DFT results

Q: What does GGA-PBEsol give for MnNiZn$_2$ (I4/mmm) (at 3 GPa)?
A: The longitudinal speed of sound in a polycrystal is 5.369 km/s, the transverse speed of sound in a polycrystal is 2.725 km/s and the elastic Debye temperature is 397.2 K.

Q: What does SCAN give for NiAs-type MoN (P6$_3$/mmc) (at 1.5 GPa)?
A: The density of states within about 0.2 eV of the Fermi level is 0.456 states/eV per atom and the mean Fermi velocity is 7.159 10⁵ m/s.

Task: estimate the MACE-MPA-0 (machine-learned potential) result for Chevrel-phase Mo$_6$NpSe$_8$ (R-3) (+1% biaxial strain in the (0001) plane).
Answer: volume 21 Å³/atom

Q: What does SevenNet-l3i5 (machine-learned potential) give for Ba2AgAl2O6 (C2/m)?
A: The lowest optical phonon at the zone centre (negative if imaginary) is 71.46 cm⁻¹.